Computed values

When VNb2WSe8 [Pmm2] is calculated with HSE06+D3(BJ), the electronic density of states near the Fermi level (within about 0.4 eV) is 0.158 states/eV per atom and the largest local magnetic moment (spin contribution) is 1.524 Bohr magnetons.
We ran r²SCAN on Ta$_4$BC [P4/mbm, No. 127] and found that its electronic density of states near the Fermi level (within about 0.4 eV) is 0.430 states/eV per atom, its VRH shear modulus G is 172.5 GPa, its Young's modulus E in the Hill approximation is 426.1 GPa, its second-order elastic constant C$_{11}$ is 545.3 GPa, its second-order elastic constant C$_{12}$ is 111.1 GPa and its second-order elastic constant C$_{13}$ is 162.4 GPa.
We ran HSE on NbRu$_4$Al$_3$ [P4/mmm, No. 123] and found that its electronic density of states near the Fermi level (within about 0.4 eV) is 0.382 states/eV per atom.
When PtSiGe [I$\bar{4}$, No. 82] is calculated with r²SCAN, the electronic density of states near the Fermi level (within about 0.4 eV) is 0.290 states/eV per atom and the configurational energy (P4/nmm ordering taken as zero) is 18.75 meV/atom.
We ran r²SCAN on CoPd$_2$NiSi$_4$ [Pm, No. 6] (biaxially strained by -3% in the (001) plane, cell otherwise fixed) and found that its electronic density of states near the Fermi level (within about 0.4 eV) is 0.251 states/eV per atom, its strain energy is 34.35 meV/atom and its mean in-plane stress (negative in compression) is -14.82 GPa.
When Mn$_2$Pd$_4$InSn [R$\bar{3}$m, No. 166] (without spin polarization) is calculated with DFT-LDA, the electronic density of states near the Fermi level (within about 0.4 eV) is 1.841 states/eV per atom.
When ScZrP$_2$ [Fd$\bar{3}$m, No. 227] is calculated with AM05, the electronic density of states near the Fermi level (within about 0.4 eV) is 0.365 states/eV per atom.
When GaBiS$_2$ [C2/c, No. 15] is calculated with DFT-LDA, the electronic density of states near the Fermi level (within about 0.4 eV) is 0.113 states/eV per atom.